First-principles data

Crystal  Space group  System  Theory  Remark  Result  lab value
rhombohedral scandium yttrium aluminum oxide Sc$_2$YAlO$_6$  #146  -  DFT-LDA  -  E$_{form}$ -3.80 eV/atom  -
Ca2PdO3  Immm  on the lattice of Sr2PdO3  DFT (PBE)  -  calculated VBM–CBM gap 0.00 eV  -
orthorhombic GaAl$_2$AsSb$_2$  #44  -  HSE06@PBE  -  calculated lowest direct bandgap 1.243 eV  -
orthorhombic ordered InTe$_{0.5}$S$_{0.5}$  #46  -  DFT (PBEsol)  -  E$_{form}$ -0.32 eV/atom  -
tetragonal strontium lead tin oxide SrPbSn$_2$O$_6$  #121  -  DFT (PBEsol)  -  directional harmonic mean hole mass ⟨1/m$_h$*⟩⁻¹ 1.348 m_e  -
trigonal tellurium  #154  -  DFT (PBE)  -  incompressibility 23 GPa  bulk modulus = 23 GPa (298 K, isothermal)
Mn2Au2P  Cccm  -  DFT (PBE)  -  E$_{form}$ -0.03 eV/atom  -
tetragonal BaPbGe$_2$O$_6$  #123  -  DFT (PBE)  -  density 7.954 g/cc; average nearest-neighbor distance ⟨d$_{NN}$⟩ 2.123 angstrom; cell parameter a 3.943 angstrom; cell length c 7.865 angstrom; avg. NN distance at the Ge site (6 neighbors) 1.970 angstrom  -
tetragonal BaZnAsF  #129  -  DFT (PBE)  -  E$_{form}$ -1.91 eV/atom  -
SnGe2S3  P-3m1  -  PET-MAD-S 1.6 (machine-learned potential)  without LO-TO splitting  ω$_{max}$(Γ) 233 cm-1  -
LiPt2Sn  P63/mmc  -  MACE-MPA-0 (machine-learned potential)  -  mean atomic volume 18.2 Å^3/atom  -
monoclinic silica (SiO$_2$)  #15  -  GLLB-SC  -  conduction-band effective mass 0.59 m_e  SiO2 (amorphous): electron mass = 0.5 m_e (film, tunnelling effective mass, thermally grown thin oxide, Fowler-Nordheim tunnelling)
hexagonal Si$_2$CGe  #187  4 GPa  vdW-DF-cx  -  mean atomic volume 15.0 Å^3/atom  -
monoclinic CsCuH$_4$SO$_5$  #8  -  DFT (PBE)  -  avg. NN distance at the Cu site (4 neighbors) 2.141 angstrom  -
orthorhombic potassium lanthanum hafnium oxide KLaHf$_2$O$_6$  #38  initial symmetry: Cm (No. 8)  DFT (PBE)  -  energy per atom referenced to the Amm2 structure 0.00 meV per atom  -
trigonal ordered VSe$_{0.5}$Te$_{1.5}$  #156  lattice fixed to that of Mo$_2$SeTe$_3$  PBE+D3(BJ)  -  average nearest-neighbor distance ⟨d$_{NN}$⟩ 2.615 angstrom; avg. NN distance at the V site (6 neighbors) 2.634 angstrom  -
cubic sodium iron zinc fluoride Na$_4$Fe$_3$ZnF$_{12}$  #229  -  PBE+U  -  highest spin magnetic moment among all atomic sites 3.790 μB  -
lead bismuth selenide PbBi$_2$Se$_4$  -  nanosheet, +3% in-plane uniaxial strain perpendicular to the shortest lattice vector, other dimensions fixed  WC  -  calculated lowest direct bandgap 1.141 eV  -
Sn3PtSe8  P-3m1  -2% biaxial strain in the (0001) plane  rev-vdW-DF2  -  cell parameter a 3.770 angstrom; cell length c 23.72 angstrom; density 6.726 g/cc; average nearest-neighbor distance ⟨d$_{NN}$⟩ 2.675 angstrom; minimum distance from Se to its nearest neighbors 2.534 angstrom; longest Se–X distance (X = first-shell neighbor) 2.727 angstrom  -
tetragonal strontium niobium titanium oxide Sr$_2$NbTiO$_6$  #123  (001)-plane biaxial strain: -0.5%  DFT (PBEsol)  -  mean atomic volume 12.3 Å^3/atom  -
rhombohedral TiNbRu$_4$Al$_2$ intermetallic  #166  -  r2SCAN+rVV10  doubtful: it includes the strain energy of another functional's geometry  E$_{form}$ -0.77 eV/atom  -
tetragonal Ti$_2$CoAl intermetallic  #123  -  MACE-MPA-0 (machine-learned potential)  without LO-TO splitting  ω$_{max}$(Γ) 391 cm-1  -
trigonal scandium yttrium aluminum nitride ScYAlN$_3$  #156  -  DFT (PBE)  -  directional harmonic mean hole mass ⟨1/m$_h$*⟩⁻¹ 2.152 m_e  -
trigonal ordered Cd$_{0.5}$Zn$_{0.5}$Te  #156  -  Stillinger-Weber (force field)  -  mean atomic volume 31.0 Å^3/atom  -
tetragonal RuCuAl$_2$ intermetallic  #123  (100) in-plane biaxial strain of -3%, no out-of-plane cell relaxation  DFT (PBE)  without LO-TO splitting  ω$_{max}$(Γ) 438 cm-1  -
tetragonal Sr$_4$As$_2$O  #139  -  r2SCAN meta-GGA  without LO-TO splitting  ω$_{max}$(Γ) 363 cm-1  -
trigonal ordered TaS$_{1.5}$Se$_{0.5}$  #156  -  DFT-LDA  -  D(E$_F$) 0.790 states/eV per atom  -
quaternary Heusler MnCoNiSn  F-43m  -  DFT (PBE)  -  cell parameter a 6.037 angstrom; density 8.793 g/cc; average nearest-neighbor distance ⟨d$_{NN}$⟩ 2.614 angstrom  -
monoclinic TiTaAl$_6$ intermetallic  #12  (001)-plane biaxial strain: +2%  DFT (PBEsol)  -  mean atomic volume 16.0 Å^3/atom  -
Al5PAs2Sb2  Cm  +1.2% uniaxial strain along [001]  r2SCAN meta-GGA  -  calculated lowest direct bandgap 1.404 eV  -
trigonal Na$_3$Cl$_2$I  #164  (0001)-plane biaxial strain: +1.6%  PET-MAD-S 1.6 (machine-learned potential)  -  lowest optical phonon frequency at Γ (imaginary shown as negative) 65.20 cm-1  -
In3Cu5O4  C2  -  DFT (PBEsol)  -  E$_{form}$ -0.44 eV/atom  -